Computed values

## orthorhombic Ru6In5Sn in Cmmm, No. 65
r2SCAN meta-GGA results
volume: 16 Å³ per atom

## monoclinic HfSbTe4 in C2/m, No. 12
vdW-DF2 results
volume: 37 Å³ per atom